DFT results

Within WC, TiVSiGe (Pmmn) (1 + 1 superlattice) is found to have a DOS within ~0.4 eV of EF of 0.647 states/eV per atom.
Sc2NbVSi4 (Pm) (2 + 2 superlattice) was studied in optB88-vdW, where its DOS within ~0.4 eV of EF equals 0.469 states/eV per atom.